{"formula": "interstitial H in non-crystalline In-Ga oxide of metal ratio In:Ga = 1:5", "case": "total charge -1, hydroxyl O with neighbours Ga (1.86 Å) and In (2.11 Å), 1.62 Å between H and the next O", "xc": "DFT-r2SCAN", "remark": "a learned potential made the glass; this method's wavenumbers just missed their lab check", "harmonic O-H stretching frequency [cm⁻¹]": 3269, "O–H bond length [angstrom]": 0.986, "Bader atomic charge of H [e]": 0.62}
{"formula": "interstitial H in amorphous In-Ga-Zn oxide (In:Ga:Zn = 4:1:1)", "case": "charge +1, as a hydroxyl whose O is bonded to Zn at 2.05 Å, In at 2.16 Å, In at 2.16 Å, with the next O 1.57 Å from H", "xc": "DFT-r2SCAN", "remark": "a learned potential made the glass; this method's wavenumbers just missed their lab check", "harmonic O-H stretching frequency [cm⁻¹]": 2745, "O–H bond length [angstrom]": 1.015, "Bader atomic charge of H [e]": 0.61}
{"formula": "H at an interstitial site in low-density amorphous InGaZnO₄, ρ = 5.24 g cm⁻³", "case": "total charge +1, hydroxyl O with neighbours Ga (1.88 Å) and Zn (2.17 Å), 2.24 Å between H and the next O", "xc": "DFT-r2SCAN", "remark": "a learned potential made the glass; this method's wavenumbers just missed their lab check", "harmonic O-H stretching frequency [cm⁻¹]": 3632, "O–H bond length [angstrom]": 0.972, "Bader atomic charge of H [e]": 0.60}
{"formula": "interstitial H in a non-crystalline In-Ga-Zn mixed oxide (In:Ga:Zn = 5:1:6 by moles of metal)", "case": "q = +1, O–H configuration, O bonds to Zn/In/Zn of 2.01/2.17/2.32 Å, second-shortest H–O distance 1.61 Å", "xc": "DFT-r2SCAN", "remark": "a learned potential made the glass; this method's wavenumbers just missed their lab check", "harmonic O-H stretching frequency [cm⁻¹]": 3160, "O–H bond length [angstrom]": 0.990, "Bader atomic charge of H [e]": 0.61}
{"formula": "interstitial H in a non-crystalline In-Ga-Zn mixed oxide (In:Ga:Zn = 3:1:1 by moles of metal)", "case": "q = +1, O–H group with O–Zn = 1.94 Å, O–In = 2.29, 2.33 Å, H···O = 2.29 Å to the next O", "xc": "DFT-r2SCAN", "remark": "a learned potential made the glass; this method's wavenumbers just missed their lab check", "harmonic O-H stretching frequency [cm⁻¹]": 3655, "O–H bond length [angstrom]": 0.969, "Bader atomic charge of H [e]": 0.55}
{"formula": "interstitial H in amorphous In-Zn oxide (In:Zn = 1:2)", "case": "charge +1, as a hydroxyl whose O is bonded to Zn at 1.89 Å, Zn at 1.94 Å, Zn at 2.05 Å, with the next O 1.42 Å from H", "xc": "DFT-r2SCAN", "remark": "a learned potential made the glass; this method's wavenumbers just missed their lab check", "harmonic O-H stretching frequency [cm⁻¹]": 1992, "O–H bond length [angstrom]": 1.060, "Bader atomic charge of H [e]": 0.63}
{"formula": "interstitial H in amorphous In-Ga-Zn oxide (In:Ga:Zn = 1:2:1)", "case": "charge +1, as a hydroxyl whose O is bonded to Ga at 1.96 Å, Ga at 2.11 Å, In at 2.39 Å, with the next O 2.23 Å from H", "xc": "DFT-r2SCAN", "remark": "a learned potential made the glass; this method's wavenumbers just missed their lab check", "harmonic O-H stretching frequency [cm⁻¹]": 3551, "O–H bond length [angstrom]": 0.977, "Bader atomic charge of H [e]": 0.60}
{"formula": "interstitial H in a non-crystalline In-Sn-Zn mixed oxide (In:Sn:Zn = 3:1:2 by moles of metal)", "case": "net charge -1, hydroxide with Zn–O = 1.96 Å, In–O = 2.23 Å, Sn–O = 2.41 Å, shortest noncovalent H···O distance 1.82 Å", "xc": "DFT-r2SCAN", "remark": "a learned potential made the glass; this method's wavenumbers just missed their lab check", "harmonic O-H stretching frequency [cm⁻¹]": 3322, "O–H bond length [angstrom]": 0.985, "Bader atomic charge of H [e]": 0.61}
{"formula": "interstitial H in non-crystalline Ga-Zn oxide of metal ratio Ga:Zn = 5:1", "case": "total charge +1, hydroxyl O with neighbours Ga (1.90 Å) and Zn (1.97 Å), 1.47 Å between H and the next O", "xc": "DFT-r2SCAN", "remark": "a learned potential made the glass; this method's wavenumbers just missed their lab check", "harmonic O-H stretching frequency [cm⁻¹]": 2456, "O–H bond length [angstrom]": 1.032, "Bader atomic charge of H [e]": 0.64}
{"formula": "interstitial H in non-crystalline In-Zn oxide of metal ratio In:Zn = 1:3", "case": "in charge state +1, bonded as H–O(Zn)3 with O–Zn distances 1.97, 2.07, 2.15 Å, next O 1.67 Å from H", "xc": "DFT-r2SCAN", "remark": "a learned potential made the glass; this method's wavenumbers just missed their lab check", "harmonic O-H stretching frequency [cm⁻¹]": 2920, "O–H bond length [angstrom]": 1.006, "Bader atomic charge of H [e]": 0.62}
{"formula": "interstitial H in a non-crystalline In-Ga-Zn mixed oxide (In:Ga:Zn = 2:1:3 by moles of metal)", "case": "total charge -1, hydroxyl O with neighbours Zn (1.97 Å) and In (2.14 Å), 1.56 Å between H and the next O", "xc": "DFT-r2SCAN", "remark": "a learned potential made the glass; this method's wavenumbers just missed their lab check", "harmonic O-H stretching frequency [cm⁻¹]": 2931, "O–H bond length [angstrom]": 1.004, "Bader atomic charge of H [e]": 0.62}
{"formula": "interstitial H in non-crystalline Ga-Zn oxide of metal ratio Ga:Zn = 1:1", "case": "in charge state +1, bonded as H–O(Zn)3 with O–Zn distances 2.04, 2.08, 2.15 Å, next O 2.01 Å from H", "xc": "DFT-r2SCAN", "remark": "a learned potential made the glass; this method's wavenumbers just missed their lab check", "harmonic O-H stretching frequency [cm⁻¹]": 3437, "O–H bond length [angstrom]": 0.983, "Bader atomic charge of H [e]": 0.61}
{"formula": "interstitial H in a non-crystalline In-Ga-Zn mixed oxide (In:Ga:Zn = 2:2:1 by moles of metal)", "case": "total charge +1, hydroxyl O with neighbours Zn (1.99 Å) and In (2.07 Å), 1.85 Å between H and the next O", "xc": "DFT-r2SCAN", "remark": "a learned potential made the glass; this method's wavenumbers just missed their lab check", "harmonic O-H stretching frequency [cm⁻¹]": 3496, "O–H bond length [angstrom]": 0.976, "Bader atomic charge of H [e]": 0.60}
{"formula": "interstitial H in non-crystalline In-Zn oxide of metal ratio In:Zn = 2:1", "case": "q = +1, O–H configuration, O bonds to In/Zn/In of 2.13/2.25/2.28 Å, second-shortest H–O distance 1.58 Å", "xc": "DFT-r2SCAN", "remark": "a learned potential made the glass; this method's wavenumbers just missed their lab check", "harmonic O-H stretching frequency [cm⁻¹]": 2667, "O–H bond length [angstrom]": 1.018, "Bader atomic charge of H [e]": 0.62}
{"formula": "interstitial H in a non-crystalline In-Ga-Zn mixed oxide (In:Ga:Zn = 1:3:6 by moles of metal)", "case": "charge -1, hydroxyl O bonded to Zn at 1.96 and 2.01 Å, next O at 2.52 Å from H", "xc": "DFT-r2SCAN", "remark": "a learned potential made the glass; this method's wavenumbers just missed their lab check", "harmonic O-H stretching frequency [cm⁻¹]": 3551, "O–H bond length [angstrom]": 0.969, "Bader atomic charge of H [e]": 0.53}
{"formula": "interstitial H in a non-crystalline In-Ga-Zn mixed oxide (In:Ga:Zn = 3:1:2 by moles of metal)", "case": "q = +1, O–H group with O–Zn = 2.00 Å, O–In = 2.21, 2.27 Å, H···O = 2.1 Å to the next O", "xc": "DFT-r2SCAN", "remark": "a learned potential made the glass; this method's wavenumbers just missed their lab check", "harmonic O-H stretching frequency [cm⁻¹]": 3617, "O–H bond length [angstrom]": 0.971, "Bader atomic charge of H [e]": 0.58}
{"formula": "interstitial H in a non-crystalline In-Ga-Zn mixed oxide (In:Ga:Zn = 2:1:1 by moles of metal)", "case": "net charge +1, hydroxide with Ga–O = 1.89 Å, Zn–O = 2.17 Å, In–O = 2.19 Å, shortest noncovalent H···O distance 1.56 Å", "xc": "DFT-r2SCAN", "remark": "a learned potential made the glass; this method's wavenumbers just missed their lab check", "harmonic O-H stretching frequency [cm⁻¹]": 2742, "O–H bond length [angstrom]": 1.012, "Bader atomic charge of H [e]": 0.63}
{"formula": "interstitial H in non-crystalline Ga-Zn oxide of metal ratio Ga:Zn = 1:5", "case": "in charge state -1, bonded as H–O(Zn)3 with O–Zn distances 2.07, 2.07, 2.11 Å, next O 2.1 Å from H", "xc": "DFT-r2SCAN", "remark": "a learned potential made the glass; this method's wavenumbers just missed their lab check", "harmonic O-H stretching frequency [cm⁻¹]": 3654, "O–H bond length [angstrom]": 0.969, "Bader atomic charge of H [e]": 0.57}
{"formula": "interstitial H in a non-crystalline In-Ga-Zn mixed oxide (In:Ga:Zn = 2:3:1 by moles of metal)", "case": "q = +1, O–H group with O–Zn = 2.01 Å, O–In = 2.28, 2.30 Å, H···O = 2.36 Å to the next O", "xc": "DFT-r2SCAN", "remark": "a learned potential made the glass; this method's wavenumbers just missed their lab check", "harmonic O-H stretching frequency [cm⁻¹]": 3689, "O–H bond length [angstrom]": 0.970, "Bader atomic charge of H [e]": 0.59}
{"formula": "interstitial H in amorphous In-Zn oxide (In:Zn = 1:1)", "case": "charge +1, as a hydroxyl whose O is bonded to In at 2.15 Å, In at 2.18 Å, In at 2.54 Å, with the next O 1.68 Å from H", "xc": "DFT-r2SCAN", "remark": "a learned potential made the glass; this method's wavenumbers just missed their lab check", "harmonic O-H stretching frequency [cm⁻¹]": 3129, "O–H bond length [angstrom]": 0.993, "Bader atomic charge of H [e]": 0.62}
{"formula": "interstitial H in amorphous In-Ga oxide (In:Ga = 1:1)", "case": "charge -1, as a hydroxyl whose O is bonded to Ga at 1.92 Å, In at 2.14 Å, with the next O 1.6 Å from H", "xc": "DFT-r2SCAN", "remark": "a learned potential made the glass; this method's wavenumbers just missed their lab check", "harmonic O-H stretching frequency [cm⁻¹]": 2849, "O–H bond length [angstrom]": 1.007, "Bader atomic charge of H [e]": 0.62}
{"formula": "amorphous Ga₂O₃ containing an H_i defect", "case": "charge +1, hydroxyl O bonded to Ga at 1.84 and 1.87 Å, next O at 1.57 Å from H", "xc": "DFT-r2SCAN", "remark": "a learned potential made the glass; this method's wavenumbers just missed their lab check", "harmonic O-H stretching frequency [cm⁻¹]": 2911, "O–H bond length [angstrom]": 1.006, "Bader atomic charge of H [e]": 0.65}
{"formula": "interstitial H in a non-crystalline In-Ga-Sn mixed oxide (In:Ga:Sn = 4:1:1 by moles of metal)", "case": "total charge -1, hydroxyl O with neighbours In (2.19 Å) and Sn (2.19 Å), 1.62 Å between H and the next O", "xc": "DFT-r2SCAN", "remark": "a learned potential made the glass; this method's wavenumbers just missed their lab check", "harmonic O-H stretching frequency [cm⁻¹]": 3081, "O–H bond length [angstrom]": 0.996, "Bader atomic charge of H [e]": 0.62}
{"formula": "interstitial H in non-crystalline In-Zn oxide of metal ratio In:Zn = 1:5", "case": "q = -1, H attached to an O that binds Zn at 1.99 Å, Zn at 2.02 Å and In at 2.58 Å, with the second-nearest O 1.65 Å from H", "xc": "DFT-r2SCAN", "remark": "a learned potential made the glass; this method's wavenumbers just missed their lab check", "harmonic O-H stretching frequency [cm⁻¹]": 3113, "O–H bond length [angstrom]": 0.995, "Bader atomic charge of H [e]": 0.60}
{"formula": "interstitial H in a non-crystalline In-Ga-Zn mixed oxide (In:Ga:Zn = 5:1:3 by moles of metal)", "case": "q = -1, O–H configuration, O bonds to Zn/In/Zn of 2.15/2.22/2.33 Å, second-shortest H–O distance 2.28 Å", "xc": "DFT-r2SCAN", "remark": "a learned potential made the glass; this method's wavenumbers just missed their lab check", "harmonic O-H stretching frequency [cm⁻¹]": 3683, "O–H bond length [angstrom]": 0.968, "Bader atomic charge of H [e]": 0.57}
{"formula": "interstitial H in amorphous In-Ga-Zn oxide (In:Ga:Zn = 4:2:3)", "case": "charge +1, as a hydroxyl whose O is bonded to Zn at 1.97 Å, In at 2.11 Å, with the next O 2.31 Å from H", "xc": "DFT-r2SCAN", "remark": "a learned potential made the glass; this method's wavenumbers just missed their lab check", "harmonic O-H stretching frequency [cm⁻¹]": 3732, "O–H bond length [angstrom]": 0.967, "Bader atomic charge of H [e]": 0.59}
{"formula": "interstitial H in amorphous In-Ga oxide (In:Ga = 2:1)", "case": "charge -1, as a hydroxyl whose O is bonded to In at 2.17 Å, In at 2.29 Å, In at 2.38 Å, with the next O 1.74 Å from H", "xc": "DFT-r2SCAN", "remark": "a learned potential made the glass; this method's wavenumbers just missed their lab check", "harmonic O-H stretching frequency [cm⁻¹]": 3323, "O–H bond length [angstrom]": 0.985, "Bader atomic charge of H [e]": 0.60}
{"formula": "interstitial H in a non-crystalline In-Ga-Zn mixed oxide (In:Ga:Zn = 1:4:1 by moles of metal)", "case": "charge +1, hydroxyl O bonded to Ga at 1.97 and 2.03 Å, next O at 2.06 Å from H", "xc": "DFT-r2SCAN", "remark": "a learned potential made the glass; this method's wavenumbers just missed their lab check", "harmonic O-H stretching frequency [cm⁻¹]": 3546, "O–H bond length [angstrom]": 0.976, "Bader atomic charge of H [e]": 0.60}
{"formula": "interstitial H in a non-crystalline In-Ga-Zn mixed oxide (In:Ga:Zn = 2:1:2 by moles of metal)", "case": "charge +1, hydroxyl O bonded to In at 2.17 and 2.31 Å, next O at 2.66 Å from H", "xc": "DFT-r2SCAN", "remark": "a learned potential made the glass; this method's wavenumbers just missed their lab check", "harmonic O-H stretching frequency [cm⁻¹]": 3704, "O–H bond length [angstrom]": 0.969, "Bader atomic charge of H [e]": 0.56}
{"formula": "interstitial H in amorphous Ga-Zn oxide (Ga:Zn = 2:1)", "case": "charge -1, as a hydroxyl whose O is bonded to Zn at 1.95 Å, Zn at 2.04 Å, Zn at 2.08 Å, with the next O 1.71 Å from H", "xc": "DFT-r2SCAN", "remark": "a learned potential made the glass; this method's wavenumbers just missed their lab check", "harmonic O-H stretching frequency [cm⁻¹]": 3133, "O–H bond length [angstrom]": 0.995, "Bader atomic charge of H [e]": 0.63}
{"formula": "interstitial H in amorphous In-Ga-Zn oxide (In:Ga:Zn = 3:2:1)", "case": "charge -1, as a hydroxyl whose O is bonded to Ga at 1.86 Å, In at 2.21 Å, with the next O 1.48 Å from H", "xc": "DFT-r2SCAN", "remark": "a learned potential made the glass; this method's wavenumbers just missed their lab check", "harmonic O-H stretching frequency [cm⁻¹]": 2520, "O–H bond length [angstrom]": 1.027, "Bader atomic charge of H [e]": 0.64}
{"formula": "interstitial H in non-crystalline In-Zn oxide of metal ratio In:Zn = 5:1", "case": "q = +1, O–H group with O–Zn = 2.17 Å, O–In = 2.19, 2.34 Å, H···O = 2.55 Å to the next O", "xc": "DFT-r2SCAN", "remark": "a learned potential made the glass; this method's wavenumbers just missed their lab check", "harmonic O-H stretching frequency [cm⁻¹]": 3714, "O–H bond length [angstrom]": 0.969, "Bader atomic charge of H [e]": 0.56}